DFT results

initially clean GaAs(110) with 6.7 adsorbed HBr molecules per nm² (simulation cell with a 1.35 nm² cross-section parallel to the surface) was studied in r²SCAN+rVV10 (remark: a rebuilt layer, which a real surface needn't reach; from a provisional projection), where its mean Br-Ga ICOHP (added Br bonded to 1 Ga) equals -6.11 eV and its mean Br-Ga bond order ICOBI (added Br bonded to 1 Ga) equals 0.91.